Computed values

Calculations on a film, in (110) orientation, of Pd₈Te (thickness: approx. 12 Å) with DFT-HSE06 yield a density of states within about 0.2 eV of the Fermi level of 0.678 states/eV per atom.

Calculations on Pd₂Au₁₂AlIn (Cmmm) with DFT-PBEsol yield a density of states within about 0.4 eV of the Fermi level of 0.337 states/eV per atom, a highest zone-centre vibration of the computed cell of 193.1 cm⁻¹ and an energy of mixing from PdAu6In and PdAu6Al in the I4/mmm structure of 5.660 meV/atom.

With DFT-HSE06, we obtain for the Ti₃Nb₂Ru₅(110) surface (P4/mmm) (8.7 Å slab) a work function of 4.59 eV.

Calculations on MoW₃Ru₁₀Cu₂ (Imm2) with DFT-PBEsol yield a longitudinal speed of sound in a polycrystal of 6.199 km/s, a transverse speed of sound in a polycrystal of 3.365 km/s and an elastic Debye temperature of 467.9 K.

Calculations on a neutral missing N atom (VN) (site 2 of 2) in ScTi₅N₆ (C2/m) (36-atom supercell) with DFT (LDA) yield a density of states within about 0.4 eV of the Fermi level of 0.389 states/eV per atom.

Calculations on MnNiN2 (I-42d) with r²SCAN+rVV10 yield a volume of 9.6 Å³/atom.

With AM05, we obtain for a neutral Ga antisite on the Zn site (GaZn) in ZnGaNO (Pmc2₁) (32-atom cell, μi = μi(pure element)) (remark: doubtful: it includes the strain energy of another functional's geometry) a formation energy of 0.46 eV.

Calculations on a neutral Ge antisite on the Hf site (GeHf) in Hf₂NbGe (P4/mmm) (32-atom cell, μi = μi(pure element)) with AM05 (remark: doubtful: it includes the strain energy of another functional's geometry) yield a formation energy of 0.86 eV.

With DFT-r2SCAN, we obtain for Eu₅Pd₂ (C2/c) a net magnetic moment of 5.24 μB/atom.

With DFT-PBEsol, we obtain for HfZrTi₂As₂ (Cmcm) a density of states within about 0.4 eV of the Fermi level of 0.574 states/eV per atom, a shear modulus (Hill average) of 76.22 GPa, a Young's modulus (Hill average) of 195.9 GPa, a highest zone-centre vibration of the computed cell of 358.1 cm⁻¹, an energy of mixing from ZrTiAs and HfTiAs in the I4/mmm structure of 0.494 meV/atom and a Poisson's ratio (Hill average) of 0.285.

Calculations on the (010) surface of CuIn2Se3Cl (Cm) (4.1 Å film) with DFT-HSE06 yield a theoretical smallest direct gap of 1.772 eV.

Calculations on a neutral missing Ta atom (VTa) in HfZr₂TaN₄ (P3m1) (32-atom cell, μi = μi(pure element)) with AM05 (remark: doubtful: it includes the strain energy of another functional's geometry) yield a formation energy of 3.06 eV.